Calculated properties

intermetallic Sc$_{2}$MgAu$_{4}$In (R$\bar{3}$m, No. 166) was studied in DFT-r2SCAN, where its elastic stiffness constant C$_{11}$ equals 170 GPa, its elastic stiffness constant C$_{12}$ equals 90.5 GPa, its elastic stiffness constant C$_{13}$ equals 73.7 GPa, its elastic stiffness constant C$_{33}$ equals 174 GPa, its elastic stiffness constant C$_{44}$ equals 29.4 GPa and its elastic stiffness constant C$_{14}$ equals -16.7 GPa. V6IrPt (Pm-3) was studied in DFT-r2SCAN, where its d$_{NN}$(V–V) equals 2.37 Å, its first-neighbor distance r(V–Ir) equals 2.66 Å and its first-neighbor distance r(V–Pt) equals 2.67 Å. the calcium lanthanum tantalum nitride CaLa$_{2}$Ta$_{2}$N$_{6}$ (I4/mmm, No. 139) was studied in r²SCAN shifted to the HSE06 gap, where its refractive index at 589 nm (E ⊥ c) equals 3.20 and its RI at 589 nm (along c) equals 3.12. Within DFT-HSE06, Tl3Fe2S4 (Pnma) is found to have a computed band gap of 1.94 eV. intermetallic Cr$_{2}$Ni$_{9}$Ga (P4/mmm, No. 123) was studied in DFT-r2SCAN, where its CIE 1976 lightness equals 86, its a* (CIELAB colour) equals -1, its CIELAB yellow-blue coordinate b* equals 4 and its C*$_{ab}$ equals 4. W$_{2}$MoTe$_{2}$Se$_{4}$ (P3m1, No. 156) was studied in r²SCAN+rVV10, where its computed lowest direct energy gap with spin–orbit effects equals 0.32 eV. Within DFT-r2SCAN, the potassium lithium tantalum oxide K$_{2}$LiTaO$_{4}$ (I$\bar{4}$, No. 82) is found to have a distance to the convex hull of 39 meV per atom, a cohesion energy of 5.33 eV atom⁻¹, a crystal density of 4.21 g cm⁻³ and a formation energy per atom including spin-orbit coupling of -2.503 eV atom⁻¹. Ca$_{3}$Si$_{2}$P$_{4}$ (P2$_{1}$/c, No. 14) was studied in DFT-HSE06, where its computed band gap equals 1.53 eV.